First-principles data

Compound	Space group	System	Theory	Result
FePd2Ni5	#139	(100) surface, film 7.3 angstroms in thickness	r²SCAN	theoretical band gap 0.00 eV
PbAl2TiO6	C2/c	(001) surface, 5.5 Å film	HSEsol+SOC	ionization energy 6.98 eV